Simulation summary

formula; space group; case; theory; remark; result; experiment
monoclinic AlAsSe; P2_1/m; -; rev-vdW-DF2; -; theoretical smallest direct gap 0.961 eV; -
orthorhombic Pt4Al5Ge; Cmmm; -; WC; -; density of states within about 0.2 eV of the Fermi level 0.308 states/eV per atom; -
PdCoSn6; R-3; -; DFT-HSE06; -; volume 23.5 Å³ per atom; -
Mg3Zn2S2Te3; Imm2; -; PET-MAD-S 1.6 (machine-learned potential); without LO-TO splitting; highest zone-center phonon 345 cm⁻¹; -
rhombohedral COSe; R3m; using the COS cell parameters; r2SCAN+D3(BJ); -; theoretical band gap 4.08 eV; -
Mn3Sn; P63/mmc; +3.6% shear strain between [0001] and [1-100]; DFT-HSE06; -; theoretical band gap 0.00 eV; -
trigonal Hg2Cd4S3Se3; P3m1; under 3 GPa; DFT-HSE06; -; theoretical band gap 1.06 eV; -
cubic Cd3GeTe4; Pm-3m; -; DFT-r2SCAN; -; theoretical band gap 0.00 eV; -
dry ice (carbon dioxide); -; under 6 GPa; r2SCAN+D3(BJ); -; electron effective mass 0.91 electron masses; -
FePtNiCu; I-4m2; on the lattice of FePtPdCu; DFT-PBEsol; -; "mean distance to the nearest neighbour 2.619 Å; mean distance from the Ni site to its 12 nearest neighbours 2.662 Å"; -
tetragonal CdHgZn2S4; I-42m; -; MACE-MPA-0 (machine-learned potential); without LO-TO splitting; highest zone-center phonon 285 cm⁻¹; -
cubic HgMoF6; Fm-3m; -; vdW-DF2; -; volume 33.9 Å³ per atom; -
tetragonal V4Pt3Co; P4/mmm; -; DFT-PBEsol; -; formation energy -0.26 eV per atom; -
tetragonal Pt3Ni4Cu; I4/mmm; under 5 GPa; EAM (force field); -; volume 11.8 Å³ per atom; -
B2 CoFe; Pm-3m; +1.6% uniaxial strain along [001], other dimensions held; DFT-PBEsol; -; theoretical band gap 0.00 eV; unstrained CoFe (phase not stated): band gap 0 eV (metallic, no gap)
rhombohedral Sn2PSe2; R-3m; [11-20] axis strained uniaxially by +1.6%; r2SCAN+D3(BJ); -; theoretical band gap 0.00 eV; -